Calculated properties

According to PBEsol ΔSCF on r²SCAN geometries, zirconium replacing silicon in 4H-CSi (4H polytype, charge 0, on the Si site with 4 C at 1.88 to 1.89 Å, atom: C with 3 Si at 1.84 to 1.85 Å and 1 Zr at 2.11 Å, 2.1 Å from the defect) (remark: such values missed their lab check) has a core-level C 1s binding-energy shift (relative to the same site in the perfect crystal) of -0.62 eV and a core-level C 1s binding-energy shift (relative to the mean over C's sites in the perfect crystal) of -0.64 eV.

According to PBEsol ΔSCF on r²SCAN+rVV10 geometries, a C atom (in C13H17Hf; bonded to 3 H and Hf) of the adsorbed product of the step O-H* + Hf(MeCp)2Me(OMe) → O-Hf(MeCp)2Me* + MeOH on low-cristobalite SiO<sub>2</sub> (101) facet terminated by single silanols at 4.9/nm² (adsorbed at an areal density of 0.61/nm²) (remark: not checked against measurements; the product may have lower forms) has a core-level C 1s binding-energy shift (relative to C bonded to 3 H and Hf in gaseous Hf(MeCp)2Me(OMe)) of 0.56 eV.

At the HSE06 ΔSCF on r²SCAN+rVV10 geometries level, a C atom (in C2H6N; bonded to 3 H and N; C-N 1.44 Å) of reacted Zr(NMe2)4 (split into C6H18N3Zr (on O and Zr) and C2H6N (on Zr)) on ZrO<sub>2</sub>(-111) (monoclinic, clean surface) (adsorbed at an areal density of 0.75/nm²) (remark: not checked against measurements; other products may be lower) shows a core-level C 1s binding-energy shift (relative to C bonded to 3 H and N in gaseous Zr(NMe2)4) of -0.77 eV.

At the PBEsol ΔSCF on r²SCAN+rVV10 geometries level, a C atom (bonded to H and 2 C, and to Ru of the surface; one of 2 alike) of intact adsorbed thiophene on bare RuAl(110) (coverage 1.00 per nm²) (remark: not checked against measurements; at best metastable, as a reacted form is lower) shows a core-level C 1s binding-energy shift (relative to C bonded to H and 2 C in gaseous thiophene, after adding the adsorbate-free surface's work function) of -1.44 eV.

According to HSE06 ΔSCF on r²SCAN+rVV10 geometries, a C atom (bonded to H and 3 F) of intact adsorbed CHF3 on amorphous HfO<sub>2</sub> with 6.7 OH groups/nm² (adsorbed at an areal density of 0.84/nm²) (remark: not checked against measurements; one small patch, and a learned potential made the glass) has a core-level C 1s binding-energy shift (relative to C bonded to H and 3 F in gaseous CHF3) of -1.70 eV.

According to PBEsol ΔSCF on r²SCAN+rVV10 geometries, a C atom (in C4H10AlO; bonded to 3 H and Al) of reacted AlMe2(OiPr) (split into C4H10AlO (on Rh) and CH3 (on Rh)) on adsorbate-free Rh(111) (adsorbed at an areal density of 1.01/nm²) (remark: not checked against measurements; other products may be lower) has a core-level C 1s binding-energy shift (relative to C bonded to 3 H and Al in gaseous AlMe2(OiPr), after adding the adsorbate-free surface's work function) of -0.97 eV.

At the PBEsol ΔSCF on r²SCAN+rVV10 geometries level, a C atom (in C2H5O; bonded to 3 H and C) of reacted EtOH (split into C2H5O (on Si) and H (on N)) on bare β-Si3N4(0001) (coverage 0.67 per nm²) (remark: not checked against measurements; the surface is metastable, as it has a lower form; other products may be lower) shows a core-level C 1s binding-energy shift (relative to C bonded to 3 H and C in gaseous EtOH) of -0.78 eV.

At the r²SCAN ΔSCF on r²SCAN+rVV10 geometries level, a C atom (in C5H3F6O2; bonded to 3 F and C; one of 2 alike) of reacted hexafluoroacetylacetone (enol) (turned into C5H3F6O2 (with H from the slab, on Si)) on H-capped Si(111) with H bonded 1:1 to the top-layer Si atoms (adsorbed at an areal density of 0.87/nm²) (remark: not checked against measurements; other products may be lower; less sure, as electrons probably drifted into a level that the hole pulls down) shows a core-level C 1s binding-energy shift (relative to C bonded to 3 F and C in gaseous Hhfac, 1.34, 1.34, 1.34 and 1.52 Å from its heavy neighbours) of -2.06 eV and a final-state (screening) part of the C 1s shift (relative to C bonded to 3 F and C in gaseous Hhfac, 1.34, 1.34, 1.34 and 1.52 Å from its heavy neighbours) of -1.07 eV.

According to PBEsol ΔSCF on r²SCAN geometries, gallium on a lattice site in diamond (C) (charge -1, atom: C with 3 C at 1.50 Å and 1 Ga at 1.78 Å, 1.8 Å from the defect) (remark: such values missed their lab check) has a core-level C 1s binding-energy shift (relative to the perfect crystal) of -2.69 eV.

According to PBEsol ΔSCF on r²SCAN+rVV10 geometries, a C atom (in C2H6Al; bonded to 3 H and Al; one of 2 alike) of reacted AlMe3 (split into C2H6Al (on F) and CH3 (on Al)) on amorphous Al<sub>2</sub>O<sub>3</sub> with a surface fluorine density of 7.2 nm⁻² (adsorbed at an areal density of 0.90/nm²) (remark: not checked against measurements; one small patch, and a learned potential made the glass; the surface is metastable, as it has a lower form; other products may be lower) has a core-level C 1s binding-energy shift (relative to C bonded to 3 H and Al in gaseous AlMe3) of 0.23 eV.

At the PBEsol ΔSCF on r²SCAN+rVV10 geometries level, a C atom (bonded to 3 H and Si, and to W of the surface) of intact adsorbed SiMe3(NHSiMe3) on adsorbate-free W(110) (adsorbed at an areal density of 0.88/nm²) (remark: not checked against measurements; at best metastable, as a reacted form is lower) shows a core-level C 1s binding-energy shift (relative to C bonded to 3 H and Si in gaseous SiMe3(NHSiMe3), after adding the adsorbate-free surface's work function) of -0.80 eV.

At the RPBE ΔSCF on r²SCAN+rVV10 geometries level, a C atom (bonded to 3 C and Ir) of intact adsorbed (1,3-cyclohexadiene)(methylcyclopentadienyl)iridium on Ir(111), with a quarter layer of O in fcc hollows (2×2) (coverage 0.98 per nm²) (remark: not checked against measurements) shows a core-level C 1s binding-energy shift (relative to C bonded to 3 C and Ir in gaseous Ir(MeCp)(chd), after adding the adsorbate-free surface's work function) of 0.48 eV.

At the r²SCAN ΔSCF on r²SCAN+rVV10 geometries level, a C atom (bonded to 3 H and C; 0.5 Å above the adsorbate-free surface's top heavy atom; one of 3 alike) of intact adsorbed Si(OEt)4 on clean amorphous InGaZnO<sub>4</sub> surface (adsorbed at an areal density of 0.86/nm²) (remark: not checked against measurements; one small patch, and a learned potential made the glass; at best metastable, as a reacted form is lower) shows a core-level C 1s binding-energy shift (relative to C bonded to 3 H and C in gaseous Si(OEt)4) of -0.23 eV, an initial-state part of the C 1s shift (relative to C bonded to 3 H and C in gaseous Si(OEt)4) of 0.94 eV and a final-state (screening) part of the C 1s shift (relative to C bonded to 3 H and C in gaseous Si(OEt)4) of -1.17 eV.

At the PBEsol ΔSCF on r²SCAN+rVV10 geometries level, a C atom (in C6H18HfN3; bonded to 3 H and N; C-N 1.45 Å) of the adsorbed product of the step Hf(NMe2)4 → Hf(NMe2)3* + NMe2* on adsorbate-free Mo(110) (adsorbed at an areal density of 0.89/nm²) (remark: not checked against measurements; the product may have lower forms; the hole is probably overscreened in this small cell; a charge-transfer final state, so the main line may lie higher) shows a core-level C 1s binding-energy shift (relative to C bonded to 3 H and N in gaseous Hf(NMe2)4, after adding the adsorbate-free surface's work function) of -0.42 eV.

According to PBEsol ΔSCF on r²SCAN+rVV10 geometries, a C atom (bonded to 3 H and N; one of 2 alike) of intact adsorbed 1,3-dimethylimidazol-2-ylidene on Ru(0001), with a full layer of H in fcc hollows (coverage 0.99 per nm²) (remark: not checked against measurements; at best metastable, as a reacted form is lower; the hole is probably overscreened in this small cell) has a core-level C 1s binding-energy shift (relative to C bonded to 3 H and N in gaseous IMe, after adding the adsorbate-free surface's work function) of -0.58 eV.

According to r²SCAN ΔSCF on r²SCAN+rVV10 geometries, a C atom (in C8H10O2Ru; bonded to 2 H, C and Ru; one of 2 alike) of the adsorbed product of the step Ru(dmbd)(CO)3 → Ru(dmbd)(CO)2* + CO* (dmbd = 2,3-dimethylbutadiene) on bare (100) face of TiN (adsorbed at an areal density of 0.86/nm²) (remark: not checked against measurements; the product may have lower forms; the hole is probably overscreened in this small cell; a charge-transfer final state, so the main line may lie higher) has a core-level C 1s binding-energy shift (relative to C bonded to 2 H, C and Ru in gaseous Ru(dmbd)(CO)3, after adding the adsorbate-free surface's work function) of -3.17 eV and a final-state (screening) part of the C 1s shift (relative to C bonded to 2 H, C and Ru in gaseous Ru(dmbd)(CO)3, after adding the adsorbate-free surface's work function) of -1.83 eV.

At the HSE06 ΔSCF level, a C atom (bonded to 1 F at 1.43 Å and 3 Si at 1.89 Å; bonded to the added F; 0.8 Å into the 4H-SiC from the interface at the C face (000-1) of 4H-SiC) at a C dangling bond (backed by three Si) with added F (charge 0; at the interface at the C face (000-1) of 4H-SiC) in a stack of 4H-SiC with SiO<sub>2</sub> films on its polar faces (model 3) (remark: atoms' shifts narrowly missed their lab check; one small model of the interface) shows a core-level C 1s binding-energy shift (relative to the mean line inside the 4H-SiC without the defect) of 2.09 eV.